Calculated properties

At the DFT-r2SCAN level, a (100) slab of HfAs$_{2}$ [Pnma, No. 62] (terminated by As over As and Hf) shows an E$_{vac}$ − E$_{F}$ of 4.87 eV.
According to DFT-r2SCAN, a (010) slab of Nb$_{7}$B$_{6}$C$_{3}$ [Cmmm, No. 65] (terminated by NbC over Nb) has an E$_{vac}$ − E$_{F}$ of 3.87 eV.
According to DFT-r2SCAN, a (010) slab of Ti$_{3}$GaN [Cmcm, No. 63] (terminated by 2 Ga over 2 Ti) has an E$_{vac}$ − E$_{F}$ of 4.30 eV.
At the DFT-r2SCAN level, a (010) slab of Co$_{3}$B [Pnma, No. 62] (terminated by a half-occupied layer of Co over Co) shows an E$_{vac}$ − E$_{F}$ of 4.48 eV.
At the r2SCAN+rVV10 level, a (001) slab of GeAsTe$_{3}$ [P2$_{1}$/m, No. 11] (terminated by a half-occupied layer of As over 2 Te) shows an E$_{vac}$ − E$_{F}$ of 4.91 eV.
At the DFT-r2SCAN level, a (0001) slab of SmRhIn [P-62m, No. 189] (terminated by Sm$_{3}$Rh over Rh$_{2}$In$_{3}$) shows an E$_{vac}$ − E$_{F}$ of 3.06 eV.
At the DFT-r2SCAN level, a (001) slab of Ba$_{2}$InGa$_{3}$Al$_{4}$ [P-4m2, No. 115] (terminated by Ga over 2 Al) shows an E$_{vac}$ − E$_{F}$ of 4.33 eV.
According to DFT-r2SCAN, the (100) surface of Cd2GeAs4 [Pnma] (ending in As over Cd2As) has an E$_{vac}$ − E$_{F}$ of 4.96 eV.
At the DFT-r2SCAN level, the (100) surface of Sc2RhB6 [Pbam] (ending in B over B and Rh) shows an E$_{vac}$ − E$_{F}$ of 4.79 eV.
According to DFT-r2SCAN, a (111) slab of VTc [Pm-3m, No. 221] (terminated by a half-occupied layer of Tc over V) has an E$_{vac}$ − E$_{F}$ of 3.96 eV.
At the DFT-r2SCAN level, the (0001) surface of Rh3PdIn4 [R-3m] (ending in In over Rh and In) shows an E$_{vac}$ − E$_{F}$ of 4.42 eV.
According to DFT-r2SCAN, a (001) slab of HfVGe [I4/mmm, No. 139] (terminated by Hf over Ge) has an E$_{vac}$ − E$_{F}$ of 3.14 eV.
At the DFT-r2SCAN level, the (0001) surface of Sc4SeS2 [R-3m] (ending in half a plane of Se over Sc) shows an E$_{vac}$ − E$_{F}$ of 4.75 eV.
At the DFT-r2SCAN level, the (100) surface of CoNiSi4 [P4/mmm] (ending in NiSi2 over CoSi2) shows an E$_{vac}$ − E$_{F}$ of 5.00 eV.
According to DFT-r2SCAN, a (101) slab of Co$_{2}$Pt$_{3}$ [I4/mmm, No. 139] (terminated by Co over Pt) has an E$_{vac}$ − E$_{F}$ of 4.74 eV.
According to DFT-r2SCAN, a (110) slab of cubic Laves phase YRh$_{2}$ (terminated by Rh over YRh) has an E$_{vac}$ − E$_{F}$ of 4.10 eV.
Measurements on TaN (phase not stated) find a work function of 4.3 eV (film, approximate, gate metal). According to DFT-r2SCAN, a (331) slab of delta-TaN (terminated by N over Ta) has an E$_{vac}$ − E$_{F}$ of 4.32 eV.
At the DFT-r2SCAN level, a (10-11) slab of SrNi$_{3}$Ge$_{2}$ [P6$_{3}$/mmc, No. 194] (terminated by a half-occupied layer of Ni over Ge) shows an E$_{vac}$ − E$_{F}$ of 3.97 eV.
According to DFT-r2SCAN, a (110) slab of LuNi$_{4}$Cd [F-43m, No. 216] (terminated by a half-occupied layer of Ni over LuNi$_{2}$Cd) has an E$_{vac}$ − E$_{F}$ of 4.06 eV.
According to DFT-r2SCAN, a (11-1) slab of LaAu$_{3}$Ge [Cm, No. 8] (terminated by Au over Ge) has an E$_{vac}$ − E$_{F}$ of 4.48 eV.
According to DFT-r2SCAN, a (103) slab of Sc$_{4}$BBi$_{2}$ [I4/mmm, No. 139] (terminated by Sc over ScB) has an E$_{vac}$ − E$_{F}$ of 2.91 eV.
At the DFT-r2SCAN level, a (001) slab of Mg$_{2}$CoIr$_{5}$B$_{2}$ [P4/mbm, No. 127] (terminated by 5 Ir over Mg$_{2}$CoB$_{2}$) shows an E$_{vac}$ − E$_{F}$ of 4.84 eV.
At the DFT-r2SCAN level, the (10-10) surface of TiRuP [P-62m] (ending in Ru over P) shows an E$_{vac}$ − E$_{F}$ of 4.13 eV.
At the r2SCAN+rVV10 level, a (40-1) slab of Zr$_{2}$TiTe$_{6}$ [C2/m, No. 12] (terminated by Te over Te, Ti, Te and Zr) shows an E$_{vac}$ − E$_{F}$ of 5.20 eV.
At the DFT-r2SCAN level, a (103) slab of Mg$_{7}$Zr [I4/mmm, No. 139] (terminated by a half-occupied layer of Mg over Mg and Mg) shows an E$_{vac}$ − E$_{F}$ of 3.61 eV.
According to DFT-r2SCAN, a (100) slab of Heusler Ni$_{2}$MnSb (terminated by 2 Ni over MnSb) has an E$_{vac}$ − E$_{F}$ of 4.47 eV.
At the DFT-r2SCAN level, a (001) slab of NbIr [Pmma, No. 51] (terminated by Nb over 2 Ir) shows an E$_{vac}$ − E$_{F}$ of 4.32 eV.
At the DFT-r2SCAN level, the (001) surface of Ti6In2N [I4/mmm] (ending in Ti4N over Ti) shows an E$_{vac}$ − E$_{F}$ of 3.81 eV.
At the DFT-r2SCAN level, the (110) surface of BaRh2Si2 [P21/c] (ending in Ba over BaSi) shows an E$_{vac}$ − E$_{F}$ of 2.54 eV.
According to DFT-r2SCAN, the (100) surface of LaPdAsO [P4/nmm] (ending in LaPdAsO over LaPdAsO) has an E$_{vac}$ − E$_{F}$ of 3.64 eV.
According to DFT-r2SCAN, the (110) surface of Sr4MgFe3O12 [Im-3m] (ending in half a plane of O over Sr2MgFeO2) has an E$_{vac}$ − E$_{F}$ of 4.63 eV.
At the DFT-r2SCAN level, a (101) slab of ScTaRu$_{2}$ [P4/mmm, No. 123] (terminated by Sc over Ru) shows an E$_{vac}$ − E$_{F}$ of 3.48 eV.